Crystal & Space group & System & Theory & Remark & Average carrier speed at the Fermi level [×10⁵ m/s] \\
\hline
LuNiSn$_{4}$ intermetallic & #65 & after r2SCAN structural relaxation, unit cell with a < c < b & GGA-PBEsol & - & 6.95 \\
LiSnS$_{2}$ (lithium tin sulfide) & #166 & structure optimized with r2SCAN & GGA-PBEsol & the lattice has imaginary phonons at 295 K in one or more functionals & 5.32 \\
HfBe2 & P6/mmm & r2SCAN structure & LAK & the lattice has imaginary phonons at 295 K in one or more functionals & 6.19 \\
SrCu$_{2}$Ge$_{2}$ (strontium copper germanide) & #139 & structure optimized with r2SCAN & HSE & - & 10.4 \\
PdPb$_{2}$ intermetallic & #140 & structure optimized with r2SCAN & LAK & - & 8.54 \\
LuPt2Si & Pnma & r2SCAN structure, axes c < b < a & r²SCAN + SOC & - & 4.20 \\
Pt$_{2}$ZrIn intermetallic & #225 & structure optimized with r2SCAN & r²SCAN & the lattice has imaginary phonons at 295 K in one or more functionals & 6.91 \\
Hf$_{2}$Ni$_{2}$Sn intermetallic & #136 & structure optimized with r2SCAN & HSE & - & 3.76 \\
antiperovskite Ni$_{3}$InN & - & structure optimized with r2SCAN & HSE & - & 6.28 \\
Na$_{3}$B$_{20}$ (sodium boride) & #65 & r2SCAN-relaxed structure, c < a < b & GGA-PBEsol & - & 6.42 \\
B1 zirconium nitride & - & structure optimized with r2SCAN & GGA-PBEsol & - & 10.5 \\
Zr$_{4}$Al$_{3}$ intermetallic & #191 & structure optimized with r2SCAN & LAK & - & 5.67 \\
NbS3-HP & P21/m & r2SCAN structure, axes b < a < c & LAK & without dispersion, so weakly bound layers or chains may lie too far apart & 4.82 \\
Ca$_{3}$Hg$_{2}$ intermetallic & #127 & structure optimized with r2SCAN & LAK & - & 5.53 \\
SrRh$_{2}$P$_{2}$ (strontium rhodium phosphide) & #139 & structure optimized with r2SCAN & r²SCAN + SOC & - & 5.14 \\
CaNiH3 & Pm-3m & r2SCAN structure & GGA-PBEsol & - & 7.27 \\
BaAl$_{2}$Ge$_{2}$ (barium aluminum germanide) & #139 & structure optimized with r2SCAN & GGA-PBEsol & - & 5.66 \\
KHg intermetallic & #2 & relaxed using the r2SCAN functional, a the shortest axis and c the longest & r²SCAN + SOC & - & 4.85 \\
W$_{3}$Ni$_{2}$N (tungsten nickel nitride) & #213 & structure optimized with r2SCAN & r²SCAN + SOC & - & 1.86 \\
LuCd$_{3}$ intermetallic & #63 & r2SCAN-relaxed structure, c < a < b & LAK & - & 8.25 \\
Y$_{2}$Ni$_{2}$In intermetallic & #65 & r2SCAN-relaxed structure, c < a < b & HSE & - & 6.94 \\
half-Heusler ZrNiBi & - & structure optimized with r2SCAN & LAK & - & 4.82 \\
YRh3 & P63/mmc & r2SCAN structure & LAK & - & 4.04 \\
CoTe$_{2}$ (cobalt ditelluride) & #164 & structure optimized with r2SCAN & GGA-PBEsol & without dispersion, so weakly bound layers or chains may lie too far apart & 5.87 \\